- Pd5SnSe2, ultrathin sheet: HSE06 calculated gap between filled and empty levels 0.000 eV
- Ir6Pt4NiPd [P-1, triclinic]: r²SCAN volume 14 Å³ per atom
- AuCuF6 [P21/c, monoclinic], (010) slab, 5.5 Å thick film: r²SCAN ionization potential 9.0 eV
- BaAg2GaGe, (100)-cut slab, ~9 Å thick, indexed on the ordered crystal's axes, outermost Ag replaced by Cu: HSE06 calculated band gap 0.0 eV